DFT results

Calculations on the etch step (*Si)SiF3 + Br2(g) → *SiBr + SiBrF3(g) (Br2 breaking the last Si-Si back bond; once the site has reacted with 2 F2) on Si(100)-2×1 with the dangling bond of every dimer atom saturated by one F (in-plane cell area of 1.18 nm²) with rev-vdW-DF2//r2SCAN+rVV10 (remark: not checked against measurements) yield an E$_{ads}$ of the reactant (negative if bound) of -0.24 eV.
Calculations on the reaction O-H* + Sn(NMe2)4 → O-Sn(NMe2)3* + HNMe2 (first ligand exchange) on Ge(100)-(2×1), with one OH and one H on each dimer, and every OH on the same side of the row (1.28 nm² cell) with r2SCAN+rVV10 (remark: not checked against measurements) yield a reactant adsorption energy (negative if bound) of -1.18 eV, an energy of reaction between isolated reactants and isolated products of -1.12 eV, a reaction energy ΔE, separated reactants → separated products, at the most favorable site found of -1.21 eV, a reaction energy excluding product desorption (separated reactants to adsorbed products) of -1.59 eV and a desorption energy of the gas-phase product of 0.46 eV.
With RPBE//r2SCAN+rVV10, we obtain for the reaction O-SiHCl2* + O3 → O-SiCl2(OOOH)* (oxidant's insertion; following O-H* + SiHCl3 → O-SiHCl2* + HCl; the grafted Si is bonded to one O of the surface) on hydroxylated (101) surface of α-cristobalite SiO$_{2}$, 4.9 OH nm⁻², all single silanols (surface supercell of 1.63 nm²) (remark: not checked against measurements) a reactant adsorption energy (negative if bound) of 0.15 eV, a ΔE$_{rxn}$ from the separated reactants to the product of -2.72 eV and a reaction energy relative to the separated reactants, product at the best site found of -2.84 eV.
With r2SCAN+rVV10, we obtain for the reaction Al(CH3)3(g) → Al(CH3)2* + CH3* (dissociative adsorption; Al(CH3)2 goes to the Ga atom and CH3 to the As atom) at two top atoms that face each other across a trough (bare Ga and bare As) on clean GaAs(110) surface (surface supercell of 1.35 nm²) (remark: not checked against measurements) a reactant adsorption energy (negative if bound) of -1.23 eV and a ΔE$_{rxn}$ from the separated reactants to the product of -0.01 eV.
Calculations on the reaction O-H* + Pt(MeCp)Me3 → O-Pt(MeCp)Me2* + CH4 (first ligand exchange) on (0001) surface of α-Al$_{2}$O$_{3}$, hydroxylated with 15.3 bridging OH per nm² (simulation cell of area 1.37 nm²) with RPBE//r2SCAN+rVV10 (remark: not checked against measurements) yield an E$_{ads}$ before reaction (negative = bound) of 0.28 eV, an E(separated products) − E(separated reactants) of 1.15 eV, a ΔE$_{rxn}$ (separated reactants → separated products, best site found) of 0.66 eV, an energy change on going from infinitely separated reactants to surface-bound products, before any desorb of 1.25 eV and an E$_{des}$ of the gas-phase product of -0.11 eV.